{"formula": "reaction Rh(EtCp)* → Rh(cyclo[C(CHCH3)CHCHCHCH])* + H* on Rh(211)", "xc": "RPBE//rev-vdW-DF2", "reaction barrier measured from the adsorbed reactant [eV]": 0.58}
{"formula": "amorphous In-Ga-Zn-O (In:Ga:Zn = 3:1:2)", "case": "O atom (bonded to 3 In and 1 Zn at 1.99 to 2.31 Å), defect-free, melt-quenched sample 7", "xc": "HSE06 on r2SCAN geometries", "remark": "such values missed their lab check; a learned potential made the glass", "C_Q (e²qQ/h) of ¹⁷O [MHz]": 2.78}
{"formula": "initially bare CoSi2(111), ending in a Si-Co-Si trilayer, after adsorbing 8.2 F per nm²", "case": "1.10 nm² slab cell", "xc": "r2SCAN+rVV10", "remark": "from a provisional projection", "mean ICOHP for F-Si pairs where the added F binds to 1 Si [eV]": -8.18, "mean ICOBI per F–Si bond, added F with 1 Si neighbors": 0.65}
{"formula": "the gas-phase addition WOF4 + SiH2Cl2 → W(SiH2ClO)ClF4", "xc": "transition-state theory with Eckart tunneling on CCSD(T)//ωB97X-D3(BJ)", "remark": "not checked against measurements; may be far slower at low pressure; its basis overbinds saddles with such heavy atoms, so the barrier is probably too low", "log10 k_HPL at 100 °C (k in cm³/molecule/s)": -27.9, "log10 k_HPL at 200 °C (k in cm³/molecule/s)": -25.1, "log10 k_HPL at 300 °C (k in cm³/molecule/s)": -23.3, "log10 k_HPL at 400 °C (k in cm³/molecule/s)": -22.0}
{"formula": "gas-phase dissociative electron attachment e⁻ + MePO3H2 → CH3P(O)OH + OH⁻", "case": "parent molecule: methylphosphonic acid", "xc": "ωB97M-V//ωB97X-D3(BJ)", "remark": "not checked against measurements", "thermochemical threshold at 0 K [eV]": 3.42}
{"formula": "gaseous MgCp(SH)⁺", "case": "doublet, cation of: (cyclopentadienyl)(sulfanyl)magnesium", "xc": "ωB97X-D3(BJ)", "shortest distance from the central magnesium atom to a ligand carbon atom [Å]": 2.429, "longest Mg–C distance from the central atom to a ligand [Å]": 2.461, "distance between Mg and S [Å]": 2.233, "θ(Cp-Mg-S) [°]": 175}
{"formula": "gas-phase reaction HfI4 + SiH3NHSiH3 → Hf(N(SiH3)2)I3 + HI", "case": "second reactant: a molecular model of an imide bridge; surface modeled: silicon nitride", "xc": "ωB97M-V//ωB97X-D3(BJ)", "remark": "another of the model's groups binds in the highest saddle, which may lie too low", "Eckart tunnelling factor κ at 100 °C for the highest TS": 1.2, "Eckart tunnelling factor κ at 200 °C for the highest TS": 1.1, "Eckart tunnelling factor κ at 300 °C for the highest TS": 1.1, "Eckart tunnelling factor κ at 400 °C for the highest TS": 1.1}
{"formula": "amorphous In-Ga-Zn-O (In:Ga:Zn = 10:1:1)", "case": "O atom (bonded to 4 In; 2.99 Å from the defect) at an O vacancy (charge +2; the missing O was bonded to 3 In and 1 Zn; nearest metals In at 2.5 Å, In at 2.5 Å, In at 2.6 Å, Zn at 2.7 Å and In at 3.3 Å)", "xc": "LAK on r2SCAN geometries", "remark": "such values missed their lab check; a learned potential made the glass", "C_Q (e²qQ/h) of ¹⁷O [MHz]": 1.65}
{"formula": "Ag segregant at the Σ11 (332)[1-10] STGB in fcc Cu", "case": "1.20 nm² per solute atom", "xc": "r2SCAN meta-GGA", "remark": "only its sign was checked against measurements", "Rice-Wang ΔW_sep per solute, no solute migration to a better surface site after cleavage (< 0 embrittling) [eV]": -0.12, "change in work of separation per unit area (solute left in its as-cleaved position) [J/m²]": -0.02}
{"formula": "low quartz (silicon(IV) oxide)", "case": "Fe at an interstitial site (Fe_i), charge +2, spin 2, about C1 symmetry, nucleus: O with 2 Si at 1.64 to 1.66 Å, 2.46 Å from the atom with the most spin", "xc": "PBEsol on HSE06 geometries", "¹⁷O A_iso [MHz]": -6.43, "¹⁷O dipolar hyperfine coupling T (A∥ = a_iso + 2T) [MHz]": -1.94, "¹⁷O quadrupolar coupling constant C_Q [MHz]": -4.55, "atomic spin population (Voronoi partitioning) [electrons]": 0.037}
{"formula": "elementary step CH2CH2I* + O* → CH2ICH* + OH* on Ru(0001)", "xc": "harmonic transition-state theory on r2SCAN+rVV10//rev-vdW-DF2", "remark": "the same calculation in rev-vdW-DF2 missed its lab check on barriers; only an estimate, as no saddle converged; a reactant or product has no intact minimum", "log10(k_rev/s⁻¹) at 300 °C, per site at unit coverages": 8.8}
{"formula": "CH3 on (111)-oriented iridium with a preadsorbed MeCp density of 1.9 × 10¹⁴ cm⁻²", "case": "slab cell with a surface area of 1.61 nm²", "xc": "rev-vdW-DF2", "remark": "this method missed its lab check on clean surfaces; the clean surface's cell may differ in width", "adsorption energy difference from the bare surface (positive if weaker) [eV]": 0.01}
{"formula": "gas-phase dipolar dissociation e⁻ + BCl3(OH2) → BCl3⁻ + H2O⁺ + e⁻", "xc": "B2GP-PLYP-D3(BJ)//ωB97X-D3(BJ)", "remark": "not checked against measurements", "thermochemical threshold at 0 K [eV]": 12.18}
{"formula": "nickel monoaluminide (NiAl)", "sg": "Pm-3m, No. 221", "case": "[100] tensile test at a constant confining pressure of 8 GPa, other stresses relaxed, stress and strain measured from the hydrostatically compressed state", "xc": "r2SCAN meta-GGA", "transverse strain along [010] at 15% tensile strain [%]": -5.6, "transverse strain along [010] at 17.5% tensile strain [%]": -6.4, "transverse strain along [010] at 20% tensile strain [%]": -7.3, "transverse strain along [010] at 22.5% tensile strain [%]": -8.0, "transverse strain along [010] at 25% tensile strain [%]": -8.7, "transverse strain along [010] at 27.5% tensile strain [%]": -9.3}
{"formula": "Hf silicate Hf-O bond cleavage by HCl (Hf(OH)3-OSi(OH)3 cluster, water as solvent)", "case": "3 additional explicit water molecules, 1 M preassociated etchant, incoming ligand binds to the metal first", "xc": "ωB97M-V/SMD//B3LYP-D4", "remark": "this method missed its lab check; no saddle was found, so a constrained structure stands in for it; includes the metal's uptake of water; the metal may hold too few waters; forms with a further bridge, which can be much lower, were left out", "free energy of the third transition state (Hf-O bond breaking) with respect to the isolated reactants at 25 °C [kJ mol⁻¹]": -16.0}
{"formula": "dissociative ionization of gaseous SnO(OH)2 into Sn(OH)2 + O⁺ + 2 e⁻ by electron impact", "xc": "CCSD(T)//ωB97X-D3(BJ)", "remark": "not checked against measurements", "thermochemical threshold at 0 K [eV]": 15.99}
{"formula": "fcc Al(111) / C54 TiSi2(001) junction", "case": "listed from the bottom up, matched at 3:1 surface cells, strained by up to 1.5%, close-packed rows parallel, with a the shortest axis and c the longest", "xc": "LAK + Landauer transport", "remark": "the same calculation in r2SCAN missed its lab check on sharp joins of pure metals; an idealized interface", "AR [fΩ m²]": 1.47, "mean electron reflectivity seen from the lower Al [%]": 74.3, "averaged electron reflection probability from the overlying TiSi2 side [%]": 31.2, "Landauer conductance per unit area [×10¹⁵ S/m²]": 0.3599}
{"formula": "amorphous TiO2 surface with an OH density of 4.1 nm⁻²", "case": "reaction O-H* + Ru(EtCp)2 → O-Ru(EtCp)* + EtCpH (Ru(EtCp)2 = bis(ethylcyclopentadienyl)ruthenium) at a full inhibitor layer of acetic acid (bound by AcOH + OH* → C2H3O2* + H2O; 4.1 per nm²), less one molecule per cell,, in-plane cell area 1.46 nm²", "xc": "HSE06-D3(BJ)//r2SCAN+rVV10", "remark": "not checked against measurements; one patch of a glass that a learned potential made", "ΔE_r for forming the adsorbed products from the non-interacting reactants [eV]": -0.18}
{"formula": "non-polar orthorhombic (Pbcn) HfO2", "case": "stress-free", "xc": "r2SCAN+rVV10", "effective coordination number of Hf": 5.9, "mean Hf bond length [Å]": 2.081, "effective coordination number of O": 2.9, "mean O bond length [Å]": 2.081}
{"formula": "bare Ta(110) substrate", "case": "ordered monolayer of the thiol C12H26S (R-SH → RS* + ½ H2, R = dodecyl)", "xc": "r2SCAN+rVV10 on rev-vdW-DF2 geometries", "remark": "this kind of calculation missed its lab check", "optimal packing density among 3.72, 4.35 and 5.21 (lowest energy per molecule) [molecules/nm²]": 3.72}
{"formula": "polar orthorhombic (Pca21) HfO2 with In on 12.5% of the cation sites and compensating vacancies on 3.12% of the O sites", "case": "stress-free, one quasi-random Hf28In4O62 cell", "xc": "DFT (PBEsol)", "remark": "not checked against measurements", "Hill-averaged bulk modulus [GPa]": 202, "shear modulus (Voigt–Reuss–Hill average) [GPa]": 95}
{"formula": "CsCl-type LaMg", "case": "r2SCAN-relaxed structure", "xc": "r2SCAN meta-GGA", "average Fermi velocity [×10⁵ m/s]": 4.21}
{"formula": "product complex (PC) for the ligand exchange TiCl4(g) + Zn(C2H5)2(g) → Ti(C2H5)Cl3(g) + Zn(C2H5)Cl(g)", "case": "S = 0", "xc": "ωB97X-D3(BJ)", "S − S(separated reactants) at 298 K and 1 bar [J/(mol K)]": -164.3, "Ti–C bond length (additional bond between the reactants) [Å]": 2.53, "Mayer bond index of the additional Ti–C bond joining the two reactants": 0.21, "Ti–H bond length (additional bond between the reactants) [Å]": 2.20, "Mayer bond index of the additional Ti–H bond joining the two reactants": 0.15, "Cl–Zn bond length (additional bond between the reactants) [Å]": 2.32}
{"formula": "interstitial hydrogen in amorphous indium gallium oxide (In:Ga = 3:1)", "case": "site-averaged", "xc": "HSE06 + transition-state theory with r2SCAN prefactors", "remark": "a learned potential made the glass; not checked against measurements", "log10 proton hopping rate [s⁻¹], lowest-E_a jump to a neighboring O, charge +1, 100 °C": 6.8, "log10 proton hopping rate [s⁻¹], lowest-E_a jump to a neighboring O, charge +1, 250 °C": 8.3, "log10 proton hopping rate [s⁻¹], lowest-E_a jump to a neighboring O, charge +1, 400 °C": 9.3}
{"formula": "InGaZnO4", "sg": "P2/m", "case": "Sb on Ga's site, with its cations ordered, net spin 0 μB at charge +2 and 1 μB at charge +1", "xc": "HISS", "remark": "one charge is never the lowest (negative U); from an extrapolated curve; such barriers missed their lab check, and real ones can be far lower", "classical barrier to electron trapping by the defect in charge state +2, from configuration-coordinate curves [eV]": 0.10, "ΔE_b for e⁻ capture (Marcus), initial charge state +2 [eV]": 0.12, "E_b (Marcus), hole capture, q = +1 [eV]": 0.71}
{"formula": "Ba2Mg3Si4", "sg": "C2/m, No. 12", "case": "r²SCAN meta-GGA geometry, axes labelled c, a, b from longest to shortest", "xc": "PBEsol + Boltzmann transport with a constant mean free path", "remark": "the same calculation in r2SCAN missed its lab check", "apparent Hall density at T = 295 K based on the magnitude of the average R_H [×10²² cm⁻³]": 1.31, "Hall mobility per nm of mean free path at 295 K [cm²/(V s)]": 0.815}
{"formula": "Ru(CH3)Cl3 surface species on a RuAl(100) slab with aluminum termination", "xc": "rev-vdW-DF2", "net adsorbate charge (Bader partitioning of the electron density) [e]": -2.66, "Δφ on adsorption at 1.07 nm² per adsorbate [eV]": 0.95, "highest unscaled harmonic adsorbate frequency ω_max [cm-1]": 2934}
{"formula": "interstitial B at the coincidence interface of tetragonal MoSi2(110) with β-Si3N4(0001)", "case": "solute coverage 1 atom per 0.53 nm², 3:1 coincidence cell, 29.9° rotation, Si3N4 strained 3.1% and 2.8%", "xc": "r2SCAN meta-GGA", "remark": "this method missed its lab check; an idealized interface, with no sites tried inside the Si3N4; the fracture surfaces are metastable; may not be fully relaxed; includes a transfer of charge that parted faces wouldn't have", "Rice-Wang change in work of separation per solute atom, solute on the Si3N4 fracture surface (negative if embrittling) [eV]": 0.85, "segregation-induced change in W_sep per unit area (solute staying on the Si3N4 fracture surface) [J/m²]": 0.26}
{"formula": "amorphous In-Ga-Zn oxide (In:Ga:Zn = 1:1:2)", "case": "O atom (bonded to 1 In and 3 Zn; 2.98 Å from the defect) at an O vacancy (charge 0; the missing O was bonded to 2 Ga and 1 Zn; nearest metals Ga at 1.4 Å, Ga at 1.4 Å, Zn at 2.1 Å, In at 3.1 Å and Zn at 3.2 Å)", "xc": "LAK on r2SCAN geometries", "remark": "such values missed their lab check; a learned potential made the glass", "C_Q (e²qQ/h) of ¹⁷O [MHz]": 2.47}
{"formula": "gas-phase dissociative electron attachment e⁻ + ZrEtCl3 → ZrEtCl2⁻ (rearranged) + Cl", "xc": "B2GP-PLYP-D3(BJ)//ωB97X-D3(BJ)", "remark": "not checked against measurements; a ground state's spin is unsure", "thermochemical threshold at 0 K [eV]": 4.16}
{"formula": "LuAu2In", "sg": "Fm-3m, No. 225", "case": "r2SCAN-relaxed structure", "xc": "HSE06 hybrid DFT", "average Fermi velocity [×10⁵ m/s]": 11.2}
{"formula": "a-SiCN:H with 39 at.% H (modeled as Si36N22C28H54)", "case": "reaction Si-N + CH3OH → Si-OCH3 + H-N of one molecule with one Si-N bond, single site chosen for a low-energy product: bond length 1.79 Å, Si under attack bound to 4 N, departing N bound to 3 Si with angles of 112° and 127° to that bond", "xc": "r2SCAN on r2SCAN+rVV10 geometries", "remark": "barely checked against measurements; the glass is a bond-switching model; probably about 0.2 eV too low, to judge by coupled cluster on molecules", "reaction barrier measured from the free molecule and the empty glass [eV]": 3.66, "activation barrier ΔE‡ referenced to the molecule's most stable precursor state at the bond [eV]": 3.87}